Computed values

compound; system; theory; remark; lower-bound estimate of the decadic logarithm of the uptake-rate ratio of Si3N4 to SiO2 at 150 °C; upper limit of the base-10 logarithm of the uptake rate on Si3N4 relative to SiO2 at 150 °C
amorphous Si3N4 film surface (4.3 NH2/nm² and 4.3 NH/nm²) against amorphous SiO2 film surface (4.1 OH/nm²); "initial uptake of HfCl4 after the inhibitor acetylacetone (enol) (100 Pa; a full layer wherever it stays), at 10 Pa precursor"; transition-state theory on optB88-vdW//r2SCAN+rVV10 (no better than guessing on published processes); "r2SCAN+rVV10 missed its lab check on sticking probabilities; first steps on ideal surfaces, not a film's selectivity; one patch of a glass that a learned potential made; the limits are for a further step that takes 1 s or no time; the slab has a lower form; this approach missed its lab check on selectivity; uptake on Si3N4 may be too high"; -24.9; 0.0